DFT results

When a regular Si atom (as a self-trapping site) near the interface of SiO2 on the polar faces of 4H-SiC (model 3) (2.6 Å into the amorphous SiO2 from interface 1, the Si face, (0001), of 4H-SiC against SiO2, at a site bonded to 4 O) is calculated with HSE06 (remark: one site in one model), the total spin magnetic moment (q = -1) is 1 μB and the largest atomic Hirshfeld spin population, on Si, charge state -1 is 0.56 μB.
We ran HSE06 on near-interfacial V_O defect containing 2 added F atoms, m-HfO₂(001) on a-SiO₂ (z = 0.6 Å into amorphous SiO₂, with z = 0 at interface 1) (remark: one site in one model) and found that its total spin magnetic moment (q = +2) is 0.00 μB.
We ran HSE06 on substitutional N on an O site near the amorphous HfO₂/amorphous InGaZn₄O₇ interface (mixed Hf/Zn coordination (3 Hf, 1 Zn), 2.8 Å inside a-HfO₂ from interface 2) (remark: one site in one model) and found that its total spin magnetic moment (q = +5) is 0.00 μB, its N–O bond length, the shortest bond of the N atom, in charge state +5 is 1.195 angstrom and its q_IAO(N), charge state +5 is 0.33 e.
We ran HSE06 on a silicon vacancy close to the Si(001)/HfSiO₄ interface (in Si, 1.8 Å from interface 1 (upper Si(001) face in contact with HfSiO₄), site coordinated by 4 Si) (remark: one site in one model; the defect moves or rebonds away from this site) and found that its total spin magnetic moment (q = -2) is 0.00 μB and its d(Si–Si), shortest across the vacancy in the -2 charge state is 2.39 angstrom.